Computed values

PBE gives the point defect V_Ti[0] (site 1 of 3) in HfTi₂N₃ in #10 (pure-element reservoirs, 24-atom supercell) an energy of formation of 2.41 eV.